We ran transition-state theory on rev-vdW-DF2//r²SCAN+rVV10 on the reaction OH* + AcOH → OAc* + H2O (AcOH = acetic acid) on amorphous HfO2 surface with an OH density of 6.7 nm⁻² (1.19 nm² surface unit cell, gas-phase pressure of 10 Pa) (remark: this method missed its lab check on sticking probabilities; one patch of a glass that a learned potential made; with estimated vibrations) and found that its log10 of the site-normalised net rate (s⁻¹) at 150 °C, parallel reactions not considered is 4.5, its log10 of the site-normalised net rate (s⁻¹) at 250 °C, parallel reactions not considered is 4.5, its log10 of the site-normalised net rate (s⁻¹) at 350 °C, parallel reactions not considered is 4.4 and its log10 of the site-normalised net rate (s⁻¹) at 450 °C, parallel reactions not considered is 4.4. When hydrogen interstitial (H_i) in amorphous In-Zn oxide with In:Zn = 1:1 (two H–Zn bonds (1.61 Å, 1.64 Å), first O neighbour of H at 2.50 Å, defect in the -1 charge state) is calculated with r2SCAN meta-GGA (remark: a learned potential made the glass; this method's wavenumbers just missed their lab check), the highest harmonic wavenumber of H is 1705 cm^-1 and the Bader net charge on hydrogen is -0.41 e. When the reaction Hf(NMe2)4 → Hf(NMe2)3* + NMe2* (Hf(NMe2)4 = tetrakis(dimethylamido)hafnium) at a full inhibitor layer of trimethoxy(propyl)silane (bound by Si(nPr)(OMe)3 → SiC5H13O2* + CH3O*; 1.3 per nm²), less one molecule per cell, on bare C54-TiSi2(001) (1.57 nm² cell) is calculated with optB88-vdW//r²SCAN+rVV10 (remark: not checked against measurements; the slab has a lower form), the transition-state energy relative to the separated reactants is -2.79 eV, the transition-state energy relative to the adsorbed state is 0.65 eV, the shift of the transition-state energy by the inhibitor, inhibited less uninhibited surface, each at its best site is -0.09 eV and the energy of the adsorbed products relative to the separated reactants is -3.16 eV. We ran r2SCAN meta-GGA on charge-compensated Y/Ga co-doped polar orthorhombic Hf0.5Zr0.5O2 (Pca2_1) with Y on 3.12% and Ga on 3.12% of cation sites and vacancies on 1.56% of O sites (fully relaxed, one Hf15Zr15YGaO63 SQS, uniform shift-across (SA) switching path through Pbcm, O passing through the cation planes) (remark: not checked against measurements) and found that its activation barrier for ferroelectric switching is 148.0 meV per formula unit, its E_reversed − E_initial (dopants fixed in place) is 5.2 meV per formula unit and its Ps along c (ΔP/2) is 69.2 μC/cm2. When gaseous La(thd)3 (thd: 2,2,6,6-tetramethyl-3,5-heptanedionato) is calculated with PBE0-D3(BJ), the total dipole moment is 0.10 D, the energy of the highest-lying occupied molecular orbital is -6.40 eV, the calculated ε_LUMO − ε_HOMO is 5.19 eV, the vibrational zero-point energy is 2217.1 kJ/mol, the S°_298 is 1148 J/(mol K) and the ω of the strongest IR band (harmonic) is 1630 cm^-1. When an H atom (neighbours Ga at 1.60 Å (which has 3 O); nearest O at 2.62 and 2.77 Å) at an O vacancy holding one H (charge 0; as H on metal; the missing O was bonded to 1 In, 1 Ga and 1 Zn; nearest metals Ga at 1.8 Å, In at 2.0 Å, Zn at 2.5 Å, Zn at 2.8 Å and Ga at 3.6 Å) in glassy InGaZnO4 is calculated with LAK on r²SCAN geometries (remark: a learned potential made the glass; it may ionize in a larger cell; this form is never the stable one in HSE06), the site-projected s spin magnetisation (PAW sphere) is 0.027 electrons. We ran one-shot HSE06 on r²SCAN+rVV10 orbitals and geometries on a free-standing (001) film of 6 cation layers cut from tetragonal (P42/nmc) Hf0.5Zr0.5O2 (indexed on a 3.6 × 3.6 × 5.2 Å cell, Hf and Zr in alternate planes, at +1.5% biaxial strain, bare, held to its symmetry) (remark: not checked against measurements) and found that its ΔE_bulk of the parent crystal at the same strain vs. the strain-free m-phase (P21/c) is 157.1 meV per cation. When electron-impact ion-pair formation from gas-phase HNC giving H⁺ and CN⁻ (parent molecule: hydrogen isocyanide) is calculated with PBE0-D3(BJ)//ωB97X-D3(BJ) (remark: not checked against measurements), the 0 K thermochemical limit for the reaction is 14.58 eV. When cubic RuAl in Pm-3m (isotropic in-plane tensile strain, (100) orientation, out-of-plane lattice spacing optimized) is calculated with r2SCAN meta-GGA (remark: run without spin, though a magnetic state lies lower at the highest stress), the d(Ru–Ru) of the most stretched bond at a biaxial strain of 10% is 3.279 Å. When an In atom (bonded to 6 O at 2.08 to 2.28 Å) in amorphous In-Ga-Zn oxide (In:Ga:Zn = 1:3:2) (defect-free, quenched sample 3) is calculated with HSE06 on r²SCAN geometries (remark: such values missed their lab check, which had only other elements; a learned potential made the glass; the sign means little, as η is near 1), the ¹¹⁵In NQCC (C_Q) is -179 MHz. When the Mo_Cu + H_i defect complex in cubic Cu in Fm-3m (108-site cell, d_pair = 1.80 Å, 3 host neighbors in common, CN(H–Cu) = 3) is calculated with RPBE on rescaled r²SCAN geometries (remark: not checked against measurements), the binding energy Eb (positive values indicate an attractive interaction) is 0.130 eV. When B1-phase AlN with Mg occupying 16.7% and Ta occupying 8.33% of cation sites (unstressed, disorder represented by a single Al36Mg8Ta4N48 quasirandom cell) is calculated with r²SCAN+rVV10 (remark: this method missed its lab check), the energy relative to the wurtzite phase is 183.2 meV per formula unit. We ran RPBE//rev-vdW-DF2 on the CH3O-covered Si-terminated TiSi(210) surface (cell axes b < c < a) (supercell area of 0.97 nm²) (remark: not checked against measurements; the surface itself rearranges; at best metastable in rev-vdW-DF2) and found that its E_f/adsorbate (mean) at 12.3 per nm², gas references CH4, H2O and H2 is 1.66 eV. When substitutional Se (Se_Si) in diamond cubic Si in Fd-3m (charge +1, spin 1/2, about Td symmetry, nucleus: Si with 4 Si at 2.35 to 2.36 Å, 3.86 Å from the atom with the most spin, mean of 12 alike) is calculated with r²SCAN on HSE06 geometries, the Voronoi spin population of the atom is 0.006 electrons. When a free-standing 0.88 nm thick (100) film of CoSi in P213 (16 atomic layers, both faces Co/Si-terminated and cut 0.87 Å above the next Co/Si layer, 300 K, current along the more conductive in-plane <100> axis) is calculated with r2SCAN meta-GGA (remark: not checked against measurements; magnetic here, unlike the bulk, perhaps spuriously; functionals differ widely on its moments), the Sharvin conductance per width GSh/W at a Fermi-level offset of -0.2 eV is 2.99 G₀/nm, the Sharvin conductance per width GSh/W at a Fermi-level offset of -0.1 eV is 2.41 G₀/nm, the Sharvin conductance per width GSh/W at a Fermi-level offset of +0.1 eV is 2.30 G₀/nm and the Sharvin conductance per width GSh/W at a Fermi-level offset of +0.2 eV is 3.47 G₀/nm. When SH/α-cristobalite SiO2(101), single-silanol density 4.9 nm⁻² (adsorbed as the whole molecule, 0.61 per square nanometre) is calculated with r²SCAN+rVV10, the total Bader charge summed over the adsorbate atoms, net of nuclear charge is 0.03 e, the vacuum level shift upon adsorption is -0.07 eV and the unsigned net spin moment of the adsorbate by Hirshfeld population analysis is 0.94 Bohr magnetons. When In incorporated on the Sn sublattice (In_Sn) in rutile SnO2 in P42/mnm (charge state -1, free-carrier scattering neglected, defect concentration 1 × 10²⁰ cm⁻³, directionally averaged) is calculated with r²SCAN + T-matrix and Boltzmann transport (remark: this method missed its lab check on dopants that give free carriers; the defect's scattering is probably a little low), the κ_lat at 300 K with boundary scattering (L = 20 nm) is 11.5 W/(m·K), the κ_lat at 300 K with boundary scattering (L = 100 nm) is 22.1 W/(m·K) and the κ_lat at 300 K with boundary scattering (L = 1000 nm) is 35.2 W/(m·K). We ran scalar-relativistic r²SCAN on the Re + Bi system (two neutral atoms in free space) (lowest electronic state found, interaction energy divided by the bare nuclear Coulomb repulsion) (remark: not checked against measurements) and found that its screening function at an interatomic distance of 1 Å is 0.00410 and its screening function at an interatomic distance of 1.1 Å is 0.00291. We ran scalar-relativistic r²SCAN on the Sc + Te system (two neutral atoms in free space) (most stable electronic state found, plus sign indicates excess positive charge on the Te side) and found that its μ(R = 0.25 Å) is 0.86 D, its μ(R = 0.3 Å) is 2.42 D, its μ(R = 0.35 Å) is 1.17 D, its μ(R = 0.4 Å) is 1.01 D, its μ(R = 0.45 Å) is -4.46 D and its μ(R = 0.5 Å) is -5.56 D. When single Ag atom on freestanding 1H-phase MoS2 monolayer with both S atoms removed from each of two neighbouring columns (transition-state structure for through-plane migration across the sheet) is calculated with r²SCAN+rVV10, the sheet deformation energy is 2.03 eV. We ran PBEsol + Boltzmann transport with a constant mean free path on Ti5Al2C3 MAX phase (at the r2SCAN equilibrium geometry) (remark: not checked against measurements) and found that its orbital MR (B ⊥ I, Bλ = 100 T nm, three-axis average) is 3.0 %, its orbital MR (B ⊥ I, Bλ = 1000 T nm, three-axis average) is 92 %, its ordinary (orbital) longitudinal magnetoresistance averaged over three axes at a field–mean-free-path product of 100 T nm is 1.6 % and its ordinary (orbital) longitudinal magnetoresistance averaged over three axes at a field–mean-free-path product of 1000 T nm is 21 %. When gaseous MgCl(SH)⁺ (doublet, cation of: chloro(sulfanyl)magnesium) is calculated with ωB97X-D3(BJ), the Hirshfeld charge q(Mg) is 0.85 e, the Hirshfeld charge q(Cl) is -0.27 e, the net Hirshfeld charge on the hydrosulfide ligand is 0.42 e, the Hirshfeld spin population on the Mg atom is 0.03, the Hirshfeld spin population on the Cl atom is 0.00 and the Hirshfeld spin population on the sulfanyl ligand is 0.97. When Si at an interstitial site (Si_i) in 2H-MoTe2 in P63/mmc (dopant-favourable growth limit, μ_Si − μ_Si(elemental) = -0.29 eV) is calculated with r²SCAN+rVV10 with HSE06 band edges (remark: a lower state may be missing; not checked against measurements), the formation energy at the VBM for charge state +1 is 1.34 eV, the formation energy at the VBM for charge state 0 is 1.43 eV, the formation energy at the VBM for charge state -2 is 4.69 eV and the midgap formation energy is 1.43 eV. We ran PBEsol on r²SCAN geometries on Ru_Ta substitutional defect in amorphous Ir45Ta55 (sample mean, one value per site) (remark: not checked against measurements; a learned potential made the glass; only 2 sites gave a value; sites were chosen for an easy hop of the host's atom) and found that its impurity–vacancy binding energy with a neighboring V_Ta (positive values mean attraction) is -0.85 eV and its Em into a neighbouring V_Ta is 0.74 eV.